Relaxed structures from a DFT study of the etch step CH3Cl(g) → CH3 (on 1 As) + Cl (on 1 In) (CH3Cl breaking its C-Cl bond) on bare InAs(110)

They can include metastable forms, forms that only their symmetry keeps from distorting, and reference structures, such as a clean host or a free molecule. Many lattices were held, and may come from another functional. Learned potentials proposed many of the starting structures, and made any amorphous part.

A slab (30 As, 1 C, 1 Cl, 3 H and 30 In atoms), relaxed in r2SCAN+rVV10 with the first 24 atoms held:
65
Lattice="12.9027 0 0 0 12.1648 0 0 0 25" pbc="T T F"
As 2.15 1.718 6.001
As 6.451 1.719 6
As 10.752 1.718 6.001
As 2.151 7.801 6
As 6.451 7.801 6
As 10.752 7.801 6
In 0 0.429 6.724
In 4.301 0.43 6.723
In 8.601 0.43 6.723
In 0 6.512 6.723
In 4.301 6.512 6.723
In 8.602 6.512 6.723
In 2.15 3.001 8.326
In 6.451 3 8.326
In 10.753 3.001 8.326
In 2.151 9.083 8.326
In 6.451 9.083 8.326
In 10.752 9.083 8.326
As 0 4.536 8.421
As 4.301 4.535 8.42
As 8.602 4.535 8.42
As 0 10.617 8.421
As 4.301 10.618 8.421
As 8.602 10.618 8.421
As 2.157 1.538 10.555
As 6.454 1.545 10.567
As 10.757 1.54 10.562
In 4.304 6.079 10.562
In 8.6 6.08 10.564
In 12.896 6.092 10.56
As 2.153 7.632 10.565
As 6.451 7.634 10.565
As 10.746 7.638 10.564
In 0.005 12.154 10.571
In 4.309 12.151 10.58
In 8.603 12.156 10.57
As 4.305 4.516 12.693
As 8.6 4.517 12.694
As 12.899 4.546 12.696
As 0.014 10.62 12.726
As 4.305 10.636 12.742
As 8.607 10.615 12.721
In 2.139 3.005 12.775
In 6.45 2.978 12.817
In 10.758 3 12.793
In 2.17 9.088 12.802
In 6.449 9.089 12.801
In 10.765 9.089 12.8
In 0.003 0.447 14.416
In 8.599 0.436 14.411
In 0.019 6.508 14.408
In 4.309 6.486 14.388
In 8.643 6.489 14.386
In 4.271 0.4 14.519
As 6.452 1.715 15.148
As 10.748 1.728 15.13
As 2.125 1.783 15.111
As 2.174 7.792 15.131
As 6.478 7.754 15.103
As 10.77 7.802 15.13
H 5.815 10.25 16.998
Cl 3.684 11.283 17
H 4.485 9.074 17.216
C 4.879 10.043 17.51
H 4.988 10.127 18.588

A slab (30 As, 1 C, 1 Cl, 3 H and 30 In atoms), relaxed in r2SCAN+rVV10 with the first 24 atoms held:
65
Lattice="12.9027 0 0 0 12.1648 0 0 0 25" pbc="T T F"
As 2.15 1.718 6.001
As 6.451 1.719 6
As 10.752 1.718 6.001
As 2.151 7.801 6
As 6.451 7.801 6
As 10.752 7.801 6
In 0 0.429 6.724
In 4.301 0.43 6.723
In 8.601 0.43 6.723
In 0 6.512 6.723
In 4.301 6.512 6.723
In 8.602 6.512 6.723
In 2.15 3.001 8.326
In 6.451 3 8.326
In 10.753 3.001 8.326
In 2.151 9.083 8.326
In 6.451 9.083 8.326
In 10.752 9.083 8.326
As 0 4.536 8.421
As 4.301 4.535 8.42
As 8.602 4.535 8.42
As 0 10.617 8.421
As 4.301 10.618 8.421
As 8.602 10.618 8.421
As 10.771 1.512 10.543
In 8.615 6.086 10.549
As 6.45 7.613 10.541
As 2.153 1.536 10.551
As 6.448 1.541 10.565
In 0 6.089 10.562
In 4.281 6.087 10.557
As 2.145 7.649 10.584
As 10.754 7.646 10.575
In 0.02 12.129 10.588
In 4.3 12.146 10.589
In 8.602 12.153 10.582
As 8.596 4.434 12.612
As 0.007 4.524 12.678
As 4.298 4.508 12.677
In 6.426 9.183 12.668
In 2.148 2.955 12.798
In 10.781 2.954 12.772
In 2.202 9.116 12.824
In 10.77 9.101 12.81
As 0.023 10.63 12.775
As 8.618 10.641 12.765
As 4.298 10.704 12.776
In 6.412 2.914 12.854
In 8.859 6.319 14.324
In 4.086 6.397 14.429
In 0.028 6.472 14.394
In 0.03 0.475 14.471
In 8.571 0.478 14.468
As 6.508 7.463 14.737
In 4.244 0.248 14.831
As 10.75 1.75 15.133
As 2.138 1.813 15.143
As 6.421 1.731 15.187
As 2.106 7.84 15.196
As 10.793 7.788 15.153
H 7.67 9.164 16.198
C 6.726 8.627 16.312
H 5.893 9.329 16.372
Cl 3.971 10.866 16.681
H 6.761 8.01 17.21

A slab (30 As, 1 C, 1 Cl, 3 H and 30 In atoms), relaxed in r2SCAN+rVV10 with the first 24 atoms held:
65
Lattice="12.9027 0 0 0 12.1648 0 0 0 25" pbc="T T F"
As 2.15 1.718 6.001
As 6.451 1.719 6
As 10.752 1.718 6.001
As 2.151 7.801 6
As 6.451 7.801 6
As 10.752 7.801 6
In 0 0.429 6.724
In 4.301 0.43 6.723
In 8.601 0.43 6.723
In 0 6.512 6.723
In 4.301 6.512 6.723
In 8.602 6.512 6.723
In 2.15 3.001 8.326
In 6.451 3 8.326
In 10.753 3.001 8.326
In 2.151 9.083 8.326
In 6.451 9.083 8.326
In 10.752 9.083 8.326
As 0 4.536 8.421
As 4.301 4.535 8.42
As 8.602 4.535 8.42
As 0 10.617 8.421
As 4.301 10.618 8.421
As 8.602 10.618 8.421
As 2.153 1.547 10.565
As 6.452 1.547 10.564
As 10.754 1.54 10.562
In 4.299 6.076 10.567
In 8.601 6.078 10.565
In 12.901 6.076 10.569
As 2.149 7.63 10.566
As 6.45 7.63 10.565
As 10.751 7.63 10.564
In 0.006 12.156 10.569
In 4.302 12.159 10.569
In 8.601 12.157 10.57
As 0.007 4.529 12.709
As 4.296 4.531 12.714
As 8.599 4.521 12.7
As 0.005 10.612 12.716
As 4.301 10.635 12.713
As 8.599 10.616 12.72
In 2.153 2.982 12.814
In 6.443 2.992 12.804
In 10.759 3 12.792
In 2.165 9.087 12.8
In 6.439 9.089 12.799
In 10.753 9.084 12.799
In 0.012 0.427 14.414
In 8.615 0.445 14.402
In -0.001 6.508 14.403
In 4.289 6.51 14.411
In 8.612 6.497 14.391
In 4.306 0.359 14.527
As 2.152 1.722 15.143
As 6.464 1.726 15.131
As 10.765 1.727 15.129
As 2.143 7.805 15.136
As 6.459 7.779 15.117
As 10.751 7.797 15.129
H 6.626 10.316 16.777
Cl 4.306 10.738 16.769
C 5.963 10.855 17.451
H 6.222 11.909 17.525
H 5.932 10.379 18.428

A slab (30 As, 1 C, 1 Cl, 3 H and 30 In atoms), relaxed in r2SCAN+rVV10 with the first 24 atoms held:
65
Lattice="12.9027 0 0 0 12.1648 0 0 0 25" pbc="T T F"
As 2.15 1.718 6.001
As 6.451 1.719 6
As 10.752 1.718 6.001
As 2.151 7.801 6
As 6.451 7.801 6
As 10.752 7.801 6
In 0 0.429 6.724
In 4.301 0.43 6.723
In 8.601 0.43 6.723
In 0 6.512 6.723
In 4.301 6.512 6.723
In 8.602 6.512 6.723
In 2.15 3.001 8.326
In 6.451 3 8.326
In 10.753 3.001 8.326
In 2.151 9.083 8.326
In 6.451 9.083 8.326
In 10.752 9.083 8.326
As 0 4.536 8.421
As 4.301 4.535 8.42
As 8.602 4.535 8.42
As 0 10.617 8.421
As 4.301 10.618 8.421
As 8.602 10.618 8.421
As 2.15 1.539 10.564
As 6.448 1.535 10.554
As 10.747 1.535 10.558
In 0.004 6.079 10.564
In 4.305 6.084 10.559
In 8.607 6.092 10.557
As 2.154 7.634 10.564
As 6.453 7.641 10.572
As 10.76 7.637 10.566
In 4.296 12.146 10.582
In 8.597 12.149 10.574
In -0.001 12.153 10.572
As 0.008 4.507 12.686
As 4.303 4.514 12.685
As 8.613 4.54 12.687
As 0.001 10.615 12.725
As 4.298 10.637 12.749
As 8.596 10.623 12.736
In 2.16 2.972 12.813
In 6.469 3.004 12.769
In 10.753 2.992 12.787
In 2.156 9.087 12.8
In 6.438 9.093 12.817
In 10.747 9.086 12.807
In 0.018 0.435 14.419
In 8.609 0.455 14.42
In 4.304 6.477 14.387
In 8.597 6.498 14.402
In 12.869 6.475 14.378
In 4.339 0.404 14.524
As 10.77 1.733 15.13
As 6.485 1.792 15.107
As 2.13 7.739 15.095
As 6.441 7.776 15.135
As 10.747 7.788 15.133
As 2.16 1.724 15.155
H 3.294 9.665 16.774
Cl 5.083 11.217 16.937
C 4.02 9.903 17.549
H 4.661 9.047 17.747
H 3.537 10.267 18.452
